Calculated properties

Hg$_{2}$Zn$_{2}$S$_{3}$Se (#8) by Stillinger-Weber (force field) → bulk modulus K 72 GPa
IrCoCuAl, (110)-cut slab, about 8 Å thick, with gallium in place of the outermost aluminum by HSE06 → DOS within ~0.2 eV of E$_{F}$ 0.360 states/eV per atom, spin polarization near E$_{F}$ -1.83 %, highest spin magnetic moment among all atomic sites 2.061 μB
Sn$_{3}$Si$_{13}$ (#6), Ge incorporated on the Si sublattice (GeSi) (site 4 of 13), site fraction 1/26 by HSEsol → calculated maximum gap around the Fermi energy 0.388 eV, calculated occupied-unoccupied gap 0.388 eV
SrAg$_{3}$Ga (#107), (1 0 0) surface plane, 7.0-Å-thick slab by r2SCAN → calculated energy gap 0.00 eV
VRuRhZn (#216), (1 1 0) surface plane, 6.3-Å-thick slab by HISS+SOC → DOS within ~0.2 eV of E$_{F}$ 0.474 states/eV per atom
Ir3CuAl4 (P4/mmm), neutral Ir vacancy (site 2 of 2), 32-atom cell by r2SCAN → mean outward NN displacement Δr around the defect -0.096 Å, displacement d$_{max}$ of the most displaced host atom 0.110 Å
Mn$_{2}$Al$_{5}$ (#166), vanadium incorporated on the Mn sublattice, site fraction 1/8 by r2SCAN → DOS within ~0.4 eV of E$_{F}$ 0.598 states/eV per atom, spin polarization near E$_{F}$ -46.96 %, highest spin magnetic moment among all atomic sites 2.761 μB
Ti6Nb3Fe2Co (Cmmm) by r2SCAN (remark: doubtful) → atomic volume 15.4 Å3/atom